Simulation summary

We ran LDA on Hg3CdSeSTe2 (space group Cm, No. 8) and found that its formation energy is -0.24 eV per atom.

We ran PET-OMat-S (machine-learned potential) on MoReS4 (space group Pmmn) (remark: doubtful: it includes the strain energy of another functional's geometry) and found that its formation energy is -0.60 eV per atom.

We ran PET-MAD-S 1.6+D3(BJ) (machine-learned potential) on Ga5InP3As3 (space group Cm, No. 8) and found that its formation energy is -0.44 eV per atom.

We ran PBE on Al12MoWTaZr (space group Pmm2, No. 25) (remark: doubtful: it includes the strain energy of another functional's geometry) and found that its formation energy is -0.30 eV per atom.

We ran r2SCAN+D3(BJ) on MoWS6 (molybdenum tungsten sulfide) (space group P4cc, No. 103) and found that its formation energy is -0.49 eV per atom.

We ran PBE on Pd4SiGe3 (space group Pm, No. 6) (remark: doubtful: it includes the strain energy of another functional's geometry) and found that its formation energy is -0.46 eV per atom.

When Sb2S3 (antimony trisulfide) (space group Pnma, No. 62) is calculated with MACE-MPA-0+D3(BJ) (machine-learned potential), the formation energy is -0.39 eV per atom. In the lab, it shows a formation enthalpy of -36 kcal/mol, or -0.312 eV/atom (298 K).

We ran MACE-MPA-0 (machine-learned potential) on Cd4HgS5 (space group R3m) and found that its formation energy is -0.54 eV per atom.